1. hexagonal LaZn5(10-10)/rhombohedral CdCl2(0001) stack, coincidence cell 2: r2SCAN+rVV10 shortest nearest-neighbour distance across the interface 2.52 Å, interface dipole barrier -1.20 eV
2. hexagonal MoC(11-20)/tetragonal TaO2(100) stack: r2SCAN+rVV10 work of interfacial separation 5.06 J/m^2, shortest nearest-neighbour distance across the interface 2.14 Å, work function of MoC minus that of TaO2 -0.0526 eV
3. rhombohedral Bi2Te3(0001)/orthorhombic Ag5SbS4(110) heterostructure, coincidence cell 2: r2SCAN+rVV10 with HSE06 band edges valence band offset Ev(Bi2Te3) − Ev(Ag5SbS4) 0.679 eV, conduction band offset Ec(Bi2Te3) − Ec(Ag5SbS4) -0.540 eV
4. P63mc CdS(11-20) on P42/nmc HgI2(001): r2SCAN+rVV10 work of interfacial separation 0.171 J/m^2, shortest nearest-neighbour distance across the interface 3.50 Å, interface dipole barrier 0.177 eV